With HISS, we obtain for interstitial H near the interface of amorphous HfO2 on amorphous In3GaZn2O8 (3.0 Å into the amorphous In3GaZn2O8 from interface 1, bonded to 1 O at charge +1, bonded to 2 O at charge -1) (remark: one site in one model; shallow levels aren't counted) a stable charge across the gap of amorphous In3GaZn2O8 of 1 e.